Simulation summary

[DFT-r2SCAN] zinc-blende InP (F4̄3m), interstitial oxygen (Oᵢ), q = 0 (remark: such values missed their lab check, which had only other elements; one k-point can split like atoms by about 0.3 eV): P 2p binding energy shift relative to defect-free bulk in the initial-state approximation (single atom 1.6 Å from the defect centre) = 0.76 eV, In 3d binding energy shift relative to defect-free bulk in the initial-state approximation (single atom 2.1 Å from the defect centre) = -0.19 eV, In 3d binding energy shift relative to defect-free bulk in the initial-state approximation (single atom 2.9 Å from the defect centre) = -0.23 eV, P 2p binding energy shift relative to defect-free bulk in the initial-state approximation (single atom 3.3 Å from the defect centre) = -0.06 eV, P 2p binding energy shift relative to defect-free bulk in the initial-state approximation (single atom 3.4 Å from the defect centre) = -0.05 eV, In 3d binding energy shift relative to defect-free bulk in the initial-state approximation (single atom 3.4 Å from the defect centre) = -0.20 eV
[DFT-r2SCAN] zinc-blende GaP (F4̄3m), oxygen substituting for phosphorus (O_P), q = -1 (remark: such values missed their lab check, which had only other elements): P 2p binding energy shift relative to defect-free bulk in the initial-state approximation (single atom 4.7 Å from the defect centre) = -0.45 eV, initial-state Ga 2p core-level binding-energy shift relative to the perfect crystal, averaged over 2 atoms 5.2 Å from the defect center = -0.41 eV